At the ωB97M-V//ωB97X-D3(BJ) level, the reactant complex of the gas-phase ligand exchange Nb(CH3)2Cl3 + Al(CH3)3 → Nb(CH3)3Cl2 + Al(CH3)2Cl (singlet) (remark: not checked against measurements) shows an enthalpy at 298 K relative to the separated reactants of -32.8 kJ/mol.

At the r2SCAN+rVV10 level, a shorted metal-ferroelectric-metal structure of Pca2_1 ZrO₂(001) with W(110) as top and bottom electrodes (8 cation planes thick, bcc W strained to fit the film, abrupt single-domain model, polarization counted from cubic fluorite, with 1/2 F added for each outermost cation at its top interface, polarized toward the top interface) (remark: not checked against measurements) shows an out-of-plane polarization in the film's middle as a share of the bulk's of 102 %.

According to HSE06, Fe on Ga's site next to Mg on Ga's site in beta-Ga2O3 (C2/m) (charge 0, spin 2, on the Ga site with 6 O at a mean 2.00 Å and the Ga site with 6 O at a mean 2.00 Å, about C1 symmetry, nucleus: Ga with 4 O at 1.82 to 1.88 Å, 3.33 Å from the atom with the most spin) (remark: the isotropic part lacks core polarization) has a principal ⁶⁹Ga hyperfine value (smallest in size) of 9.10 MHz, a principal ⁶⁹Ga hyperfine value (middle in size) of 9.21 MHz and a principal ⁶⁹Ga hyperfine value (largest in size) of 12.2 MHz.

At the HSE06 level, gallium at the titanium position complexed with a missing oxygen atom in rutile (O₂Ti) (charge +2, spin 1/2, about C1 symmetry, nucleus: O with 1 Ga at 2.02 Å and 2 Ti at 2.14 to 2.18 Å, with the most spin) shows an isotropic ¹⁷O hyperfine coupling a of -54.0 MHz, an axial ¹⁷O hyperfine coupling b (A∥ = a + 2b) of -132 MHz, a quadrupole coupling eQVzz/h of ¹⁷O of -13.8 MHz, a field-gradient asymmetry η of 0.21, a net spin on the atom (in its Voronoi cell) of 0.898 electrons and a net s spin on the atom (in its PAW sphere) of 0.013 electrons.

According to r2SCAN on HSE06 geometries, lanthanum at the aluminum position complexed with an oxygen interstitial in alpha-Al₂O₃ (charge +1, spin 1/2, about C1 symmetry, nucleus: O with 4 Al at 1.82 to 1.99 Å, 2.96 Å from the atom with the most spin) has a quadrupole coupling eQVzz/h of ¹⁷O of 2.53 MHz and a net spin on the atom (in its Voronoi cell) of 0.012 electrons.

According to PBEsol, the band of the skeletal bend at SiH2 bonded to N and O (mixed with the skeletal bend at N bonded to two C and Si; N-Si stretch of SiH2 bonded to N and O; one mode per cell) at the reacting site before the step O-H* + O-SiH2(NEt2)* → (O)2SiH2* + HNEt2 (earlier: SiH2(NEt2)2 binds at O-H and loses NEt2 as HNEt2) on amorphous InGaZnO4 with 6.9 OH per nm² (1.2 nm² cell) (remark: not checked against measurements; one small patch, and a learned potential made the glass; rough, from few k-points) has an infrared intensity (per cell, summed over both in-plane directions) of 14 km/mol.

According to rev-vdW-DF2, an ordered monolayer of the sulfonic acid C4H10O3S (R-SO3H → RSO3* + ½ H2, R = butyl) on pristine (111) facet of Al (4.15 molecules per nm², 2 per cell) (remark: this kind of calculation missed its lab check; such changes were mostly too negative; a thicker slab binds a little more weakly) has a change in work function on coating of -0.91 eV.

At the harmonic transition-state theory on optB88-vdW//rev-vdW-DF2 level, the reaction OH* → H* + O* on Al-terminated D023-ZrAl3(110) (remark: the same calculation in rev-vdW-DF2 missed its lab check on barriers) shows a log10 of the forward rate constant in s⁻¹ (200 °C) of 4.8, a log10 of the forward rate constant in s⁻¹ (300 °C) of 6.2, a log10 of the forward rate constant in s⁻¹ (400 °C) of 7.2 and a log10 of the backward rate constant in s⁻¹ (300 °C, per site at unit coverages) of 0.4.

At the PBEsol on HSE06 geometries level, aluminum at the zirconium position complexed with nitrogen at the oxygen position in m-O₂Zr (charge +3, spin 1/2, on the O site with 3 Zr at a mean 2.09 Å, about C1 symmetry, nucleus: N with 2 O at 1.30 to 1.35 Å, 1 Al at 1.92 Å and 1 Zr at 2.86 Å, part of the defect and with the most spin) shows an isotropic ¹⁴N hyperfine coupling a of 23.1 MHz, an axial ¹⁴N hyperfine coupling b (A∥ = a + 2b) of 29.2 MHz, a quadrupole coupling eQVzz/h of ¹⁴N of 4.63 MHz and a net spin on the atom (in its Voronoi cell) of 0.497 electrons.

At the optB88-vdW//rev-vdW-DF2 level, surface decomposition of Al(CH₃)₂F* to Al(CH₃)₂* + F* on the Al termination of NiAl(100) (remark: the same calculation in rev-vdW-DF2 missed its lab check) shows an activation barrier from the adsorbed reactant of 0.46 eV and an energy of the transition state relative to the gas-phase reactant of -1.45 eV.

At the r2SCAN molecular dynamics level, a struck N lattice atom in GaN (P6₃mc) (wurtzite structure, bonded to 4 Ga, 192-atom cell at 0 K, kicked along [0.19 0.81 -1 0.17], 14° from pointing at a bonded neighbour, on a line that passes 0.5 Å from the Ga atom 1.9 Å ahead) (remark: not checked against measurements) shows a threshold displacement energy (for any lasting damage) of 19.7 eV.

According to r2SCAN with a full core hole, an O atom (neighbours Zn at 1.89 Å (which has 3 O), Zn at 1.96 Å (4 O), Zn at 2.00 Å (4 O), Zn at 2.10 Å (4 O); 2.46 Å from the defect) at an O vacancy (charge +2; the missing O was bonded to 1 In, 1 Ga and 2 Zn; nearest metals Ga at 1.9 Å, Zn at 2.3 Å, Zn at 2.3 Å, In at 2.8 Å and Zn at 3.4 Å) in amorphous In-Ga-Zn-O (In:Ga:Zn = 1:3:2) (remark: such values missed their lab check; a learned potential made the glass) has a shift of the onset of the O K-edge absorption (relative to the same atom without the defect) of -0.08 eV and a shift of the centroid of the O K-edge absorption (relative to the same atom without the defect) of -0.42 eV.

At the transition-state theory on r2SCAN+rVV10 level, one Ar atom in non-crystalline Zr₂Al₂O₇ (at one cell's bottleneck, in a ring of 2 Al, 3 Zr and 5 O atoms, centred 1.29 Å from the nearest atom of the undisturbed glass, closest contact Ar to O 2.43 Å) (remark: not checked against measurements; a learned potential made the glass; bonds of the glass change; a lower path may be missing; uncertain by an order of magnitude or more; a real film may be far more permeable) shows a log10 of the permeability in mol/(m s Pa) (that cell's, dilute gas, 25 °C) of -111.1, a log10 of the permeability in mol/(m s Pa) (that cell's, dilute gas, 200 °C) of -75.4 and a log10 of the permeability in mol/(m s Pa) (that cell's, dilute gas, 400 °C) of -57.3.

At the r2SCAN+rVV10 level, the reaction Al* + 3 F* + SiI4(g) → Al vacancy + AlF2I(g) + SiFI3(g) at a top Al atom (originally bonded to 6 F) on 6-fold site of α-AlF₃(011̄2) (1.92 nm² cell) (remark: this method missed its lab check on which materials etch) shows an overall reaction energy per atom removed of 5.51 eV.

According to non-spin-polarized r2SCAN+rVV10//rev-vdW-DF2, the reaction MoBr4* → MoBr3* + Br* on β-Mo2N(001) (remark: the same calculation in rev-vdW-DF2 missed its lab check; these minima needn't be the lowest) has a forward barrier from the local minimum just before the transition state of 0.054 eV and a reverse barrier from the local minimum just after the transition state of 0.348 eV.

At the PBEsol on r2SCAN geometries level, scandium diffusing by the vacancy mechanism in NiSi₂ (Fm3̄m) (starting from Sc on Ni's site and a vacancy of Ni, whose lowest pair has Sc moved to Si's site, rich limits set by the pure elements or spontaneous vacancies, ignoring other compounds) (remark: the same calculation in r2SCAN missed its lab check; an upper bound; diffusion in real samples may be far faster) shows an activation energy of diffusion with equilibrium vacancies (Ni-rich) of 3.76 eV and an activation energy of diffusion with equilibrium vacancies (Si-rich) of 2.41 eV.

According to HSE06 ΔSCF on r2SCAN geometries, a sulfur-on-zinc antisite defect in zinc-blende SZn (F4̄3m) (charge 0, atom: S with 3 S at 2.23 to 2.57 Å, part of the defect) (remark: such values missed their lab check, which had only other elements) has a core-level S 2p binding-energy shift (relative to the perfect crystal) of 1.42 eV.

At the HSE06 level, phosphorus at the oxygen position in rhombohedral BaO₃Ti (R3m) (remark: a further charge may be stable; not checked against measurements) shows a highest stable charge of 7 e and a lowest stable charge of -1 e.

According to r2SCAN on HSE06 geometries, magnesium at the silicon position complexed with a carbon interstitial in 4H-CSi (4H polytype, charge +1, spin 1/2, on the quasi-cubic site of Si, about Cs symmetry, nucleus: C with 4 Si at 1.88 to 1.89 Å, 4.14 Å from the atom with the most spin) has a net spin on the atom (in its Voronoi cell) of 0.032 electrons.

According to PBEsol ΔSCF on r2SCAN+rVV10 geometries, a surface Ru atom (bonded to 9 Ru, and to O of the adsorbate; level with the adsorbate-free surface's top heavy atom; one of 2 alike) beside intact adsorbed Si(nPr)(OMe)3 on pristine ruthenium (0001) substrate (coverage 0.63 per nm²) (remark: its lab check passed, but had no case like this) has a core-level Ru 3d5/2 binding energy (from the Fermi level, calibrated to one measured line) of 279.82 eV and a core-level Ru 3d5/2 binding-energy shift (relative to the substrate's own line) of -0.18 eV.

At the rev-vdW-DF2 level, CH₃C adsorbed on Al/Cu-terminated η2-CuAl(001) (axes b < c < a) (remark: this method missed its lab check) shows a formation energy (against CH4(g) and H2(g)) of 2.16 eV.

According to HISS, oxygen interstitial defect in a-In-Zn-O, In/Zn = 5/1 (at a site where it rests at charge 0 as a peroxide ion, with O bonded to In at 2.12 Å, In at 2.19 Å, and O bonded to In at 2.18 Å, In at 2.42 Å, Fermi level at the conduction band minimum, against ½O2) (remark: a learned potential made the glass; not checked against measurements, and a related check on crystals missed; one site in one model) has a formation energy (charge -2) of -0.81 eV.

According to HSE06 on r2SCAN geometries, an O atom (bonded to 3 Ga at 1.87 to 1.93 Å) in a-InGaO (In:Ga = 1:1) (defect-free, quenched sample 5) (remark: such values missed their lab check; a learned potential made the glass) has a quadrupole coupling C_Q of ¹⁷O of 6.50 MHz.

According to r2SCAN+rVV10//rev-vdW-DF2, SiH₃SiHSiH₃ on CoSi(100) (Co/Si termination) precovered by N,N′-diisopropylacetamidinate at 1.3 per nm² (1.56 nm² cell, iPr-amd: N,N'-diisopropylacetamidinate) (remark: the same calculation in rev-vdW-DF2 missed its lab check on clean surfaces; the slab's lower magnetic state isn't used; the clean surface's cell may differ in width) has a change in adsorption energy from the clean surface (positive if weaker) of 0.92 eV.

According to RPBE//r2SCAN+rVV10, the ligand transfer F* + Sn(acac)2 → acac* + SnF(acac), which hands acac to a top Hf atom (originally bonded to 6 F) on (100) facet of HfF₄ (1.52 nm² cell) (remark: not checked against measurements) has an adsorption energy before reaction (negative if bound) of 0.10 eV, a reaction energy (from the separated reactants to the separated products) of -0.67 eV, a reaction energy (from the separated reactants to the adsorbed products, before desorption) of 0.42 eV, a desorption energy of the gaseous product of -1.08 eV and a reaction energy (from the separated reactants to the separated products, in the surface's lowest form found) of -0.65 eV.

According to rev-vdW-DF2, the band of the Ge-H stretch of GeH bonded to three Ge (2 modes per cell) at the reacting site after the step B2H6(g) → BH3* + BH3(g) (at two bonded surface atoms (bare Ge and bare Ge)) on H-terminated Ge(110) (apart from the reaction site) (1.4 nm² cell) (remark: the product may have lower forms) has a mean length of the stretching bonds of 1.560 Å.

At the r2SCAN+rVV10 level, a single P adatom on Rh(100) (remark: this method missed its lab check on barriers; the program warned about an electronic state) shows a hopping diffusion barrier in the easiest direction of 1.421 eV.

According to r2SCAN-D4/SMD//B3LYP-D4, the aqueous cleavage of the Zr-O bond of ZrF3-OSi(OH)3 (a cluster model of a silicate of Zr) by H3PO4 (3 further explicit waters, etchant at 1 mol/L, a path on which the metal first binds the new group) (remark: this method missed its lab check; includes the metal's uptake of water; the metal may hold too few waters; forms with a further bridge, which can be much lower, were left out) has a Gibbs energy of the product complex relative to the separated reactants (25 °C) of -86.2 kJ/mol.

According to PBEsol on r2SCAN geometries, Cr interstitial in hydrogenated amorphous silicon carbonitride (a-SiCN:H, 39 at.% H) (charge +3, Fermi level at mid-gap, mean over cells' lowest sites) (remark: not checked against measurements; the glass is a bond-switching model; the glass settled further in some cells) has a solution energy (against bulk Cr) of 6.26 eV and a solution energy (against a free Cr atom) of 1.52 eV.

According to BEEF-vdW on rescaled rev-vdW-DF2 geometries, Hf in place of one Ru atom in the top plane of the Al/Ru-terminated RuAl(110) surface (remark: the same calculation in rev-vdW-DF2 missed its lab check on pure metals) has a substitution energy (Hf taken from solid Hf, Ru returned to solid Ru) of -0.46 eV and a segregation energy (from the like site 4.2 Å deep, negative if this site is favored) of -0.70 eV.

At the PBE0-D3(BJ)/SMD//B3LYP-D4 level, the reaction of the SiGe model cluster Ge(OH)₃-SiH₃ with HF₂⁻ and NH₄⁺ in water that breaks the Ge–Si bond (3 further explicit waters, etchant at 1 mol/L, its parts already together, associative path) (remark: this method missed its lab check; ωB97M-V's barriers for Ge and SiGe are far above those from measured etch rates) shows a Gibbs energy barrier at 25 °C (largest rise from the reactants or any minimum reached first) of 155.1 kJ/mol and a log10 of the Eyring rate per bond in s⁻¹ (25 °C, 1 mol/L of preassociated etchant) of -14.4.

According to r2SCAN, an O atom (bonded to 1 In and 2 Ga; 2.86 Å from the defect) at an O vacancy holding one H (charge +1; as H on metal; the missing O was bonded to 3 In and 1 Zn; nearest metals In at 2.0 Å, Zn at 2.0 Å, In at 2.3 Å, In at 2.4 Å and Ga at 3.2 Å) in amorphous In-Ga-Zn-O (In:Ga:Zn = 2:1:1) (remark: not checked against measurements; a learned potential made the glass; without the cell's charged background, about 0.2 eV higher per unit of positive charge; with the core hole its sign may differ) has an initial-state O 1s binding-energy shift (relative to its element's mean in the defect-free film) of 0.24 eV and an initial-state O 1s binding-energy shift (relative to the same atom without the defect) of 0.06 eV.